Calculations on Ge-site Cr (CrGe) in argutite (GeO₂) (charge 0, spin 1, about D2h symmetry, nucleus: Ge with 6 O at 1.88 to 1.92 Å, 3.43 Å from the atom with the most spin, mean of 4 alike) with r2SCAN on HSE06 geometries (remark: the isotropic part lacks core polarization) yield an isotropic ⁷³Ge hyperfine coupling a of -2.09 MHz and an axial ⁷³Ge hyperfine coupling b (A∥ = a + 2b) of -0.13 MHz.
Calculations on As on Ge's site next to a vacancy of Ge in diamond-cubic Ge (space group Fd-3m) (at the measured lattice, charge -2, spin 1/2, about Cs symmetry, nucleus: Ge with 4 Ge at 2.46 to 2.51 Å, 4.45 Å from the atom with the most spin, mean of 2 alike) with DD-PBE0 on HSE06 geometries (remark: probably depends on the cell's size; sensitive to the k-mesh; the isotropic part lacks core polarization) yield an isotropic ⁷³Ge hyperfine coupling a of -5.76 MHz and an axial ⁷³Ge hyperfine coupling b (A∥ = a + 2b) of -0.82 MHz.